First-principles data

We ran r²SCAN on SrPt₆Ga₁₂ (space group R3̄m) and found that its interband ε2 (0.5 eV) is 56, its interband ε2 (0.75 eV) is 36, its interband ε2 (1 eV) is 29, its interband ε2 (1.25 eV) is 34, its interband ε2 (1.5 eV) is 36 and its interband ε2 (2 eV) is 30.
We ran r²SCAN+rVV10 on CsKPH (space group P3m1) and found that its quadrupole coupling size (K) is 6.57 MHz, its highest NQR line (K) is 3.29 MHz, its field gradient Vzz (P) is 9.28 ×10²¹ V/m², its field gradient's asymmetry (P) is 0.00, its field gradient Vzz (H) is 1.70 ×10²¹ V/m² and its field gradient's asymmetry (H) is 0.00.